| compound | symmetry | functional | V/N [Å³/atom] |
|---|---|---|---|
| InGa3Te10 | Cm | HSE06+D3 | 33.5 |
| Hf4AlGaN2 | P2/m | PET-OMat-S (machine-learned potential) | 15.7 |
| Zr2TiN2 | C2/m, monoclinic | r2SCAN meta-GGA | 13.5 |
| Si5Ge3O16 | P1 | DFT (PBEsol) | 12.2 |